DFT results

crystal	symmetry	method	formation enthalpy [eV/atom]
Ge4 Hf1 Nb3 Ta4	Amm2	HSE06	-0.5
Ir3 Mo2 Pt1 W2	Cmm2	optB88-vdW	-0.3
Cu2 Mo1 Ti3	P4/mmm	r²SCAN	-0.1
As3 Hf3 N1 P2 Zr3	Cm	N12	-1.3